Calculated properties

KNa₂Au₃SbP (No. 160)
functional: GGA-PBEsol
lowest Γ-point phonon frequency excluding acoustic modes (imaginary reported as negative): 40.94 1/cm

AuCuIn₄ (No. 123), under biaxial strain of -0.5% in the (110) plane
functional: HSE
calculated band-gap energy: 0.00 eV

PtIr₂Cu₃ (No. 187)
functional: HSE
B0: 232 GPa

ZrTi2VGe2 (P4mm)
functional: HSE
calculated band-gap energy: 0.00 eV